First-principles data

- rock-salt sodium fluoride [No. 225]: BLYP compression modulus 44 GPa [observed: bulk modulus = 46.5 GPa (ultrasonic)]